First-principles data

formula & case & method & remark & result \\
\hline
α-AlF3(01-12) with one added AlF3 unit & reaction Al(CH3)3* → Al(CH3)3(g) at the added Al atom (originally bonded to 5 F), 1.92 nm² cell & HSE06-D3(BJ)//r2SCAN+rVV10 & not checked against measurements; a state may be metastable & desorption energy of the volatile etch product 1.96 eV \\
P21/c ZrO₂ with 3.12% of the cations replaced by Sr, charge-balanced by O vacancies at 1.56% site concentration & epitaxially strained to the (111) plane of the polar phase at +1% biaxial strain, in its own lowest-energy orientation, single Zr₃₁SrO₆₃ SQS & DFT-LDA & not checked against measurements & calculated bandgap energy (counting any defect levels) 3.49 eV \\
Al₃O₃N in the amorphous state & one H2 molecule, saddle-point configuration at one amorphous cell's Al4O4 ring bottleneck, nearest atom 1.89 Å from the center in the gas-free matrix, minimum penetrant–matrix distance H–O 1.96 Å & r2SCAN+rVV10 & a learned potential made the glass; bonds of the glass change; for the intact gas, which may also react with the glass & net Bader charge on the molecule -0.07 e; guest molecule bond length 0.740 Å; largest single-atom displacement of the glass network 0.38 Å; ΔE_strain of the amorphous host 0.59 eV \\
reaction tmm* → CH2C(CH)CH2* + H* on Si-terminated tetragonal WSi2(112) & tmm: trimethylenemethane & harmonic transition-state theory on rev-vdW-DF2 & this method missed its lab check on barriers & log₁₀ of the forward rate constant k_f (s⁻¹) at 200 °C 0.7; log₁₀ of the forward rate constant k_f (s⁻¹) at 300 °C 2.9; log₁₀ of the forward rate constant k_f (s⁻¹) at 400 °C 4.4; log10 k_b (s⁻¹ per site, unit coverages) at 300 °C 3.7 \\
gas-phase dissociative electron attachment e⁻ + BMe2(SMe) → BMe2⁻ + SMe & - & r2SCAN-D4//ωB97X-D3(BJ) & not checked against measurements & thermochemical threshold at 0 K 4.50 eV \\
aqueous conversion of [Co(C4H4O6)(H2O)4]⁺ (octahedral, singlet, ligand bound by 1 alcohol O and 1 carboxyl O, protonated at alcohol O and carboxyl O) to [Co(C4H4O6)(H2O)3]⁺ (octahedral, singlet, ligand bound by 1 alcohol OH and 2 carboxyl O, protonated at alcohol O and coordinated alcohol O) & balanced by liquid water; ligand, in any protonation state: L-tartrate & PBE0-D3(BJ)/SMD//B3LYP-D4 with no outer waters & not checked against measurements & standard Gibbs free energy change at 25 °C 13.1 kJ/mol \\
amorphous InGaZnO4 of low density (5.53 g/cm³) & In atom (neighbours O at 2.08, 2.10, 2.19, 2.20, 2.21 and 2.56 Å; nearest metal In at 3.26 Å), defect-free, quenched sample 5 & LAK ΔSCF on r2SCAN geometries & not checked against measurements; a learned potential made the glass & In 3d chemical shift in binding energy, referenced to the average of all In sites in the defect-free film -0.42 eV \\
β-phase Ga₂O₃ (C2/m) at a doping level of 3.2×10²¹ cm⁻³ (Al substituting for 8.33% of the Ga atoms) & neutral dopant in a periodic supercell, site coordinated by 6 O, undoped r2SCAN lattice parameters, C_s site symmetry, without SOC & HSE06 on r2SCAN geometries & not checked against measurements; another form is close in energy, and other methods may prefer it & CB velocity ratio (doped/undoped, corrected for zone folding, at the E_F expected for 1 e⁻ per dopant) 0.98; spectral weight retained by the unfolded CB at the energy that one electron per dopant would fill it to 98 %; Al character of the conduction band at the Fermi level corresponding to one electron per dopant 1.2 %; CB weight on replaced host atom (undoped, at E_F for n = N_dopant) 4.1 % \\
Si₃₆F₈O₆₈ model of FSG (SiOF) containing 7 atom % F & reaction Si-F + NH3 → Si-NH2 + HF of one molecule with one Si-F bond, at one 1.58 Å bond picked for a low transition state, with the attacked Si bonded to F at 1.58, O at 1.60, O at 1.61 and O at 1.62 Å, and the leaving F to Si at 1.58 Å, the 2nd of 2 such & r2SCAN+rVV10 & this method missed its lab check on reaction energies; the glass is a bond-switching model & ΔG of reaction with the byproduct outgassed at 25 °C, 1 bar per gas 0.72 eV; ΔG of reaction with the byproduct outgassed at 400 °C, 1 bar per gas 0.72 eV; ΔG of reaction with the byproduct outgassed at 900 °C, 1 bar per gas 0.69 eV \\
wurtzite AlN doped with O (6.25% of anion sites), charge-compensated by cation vacancies (2.08% of cation sites) & (0001) film under 0% biaxial epitaxial strain, Al₄₇N₄₅O₃ cell & DFT-LDA & the same calculation in HSE06 missed its lab check & calculated bandgap energy (counting any defect levels) 3.46 eV \\
amorphous oxide with a metal composition of In:Ga:Zn = 3:1:1 & O atom (neighbours Ga at 1.95 Å (which has 5 O), In at 2.12 Å (6 O), In at 2.18 Å (6 O), In at 2.18 Å (6 O)), defect-free, melt-quenched sample 3 & HSE06 ΔSCF on r2SCAN geometries & not checked against measurements; a learned potential made the glass & O 1s chemical shift in binding energy, referenced to the average of all O sites in the defect-free film -0.06 eV \\
an O vacancy in amorphous In-Ga-Zn oxide (In:Ga:Zn = 3:2:1) & - & HSE06 (relaxed in HSE06) & a learned potential made the glass; probably too shallow; leaves out levels buried in the valence band; some of its traps are shallow in r2SCAN, and may ionise in a larger cell & scatter (standard deviation) over sites of the occupied Kohn-Sham defect level, q = 0 0.31 eV \\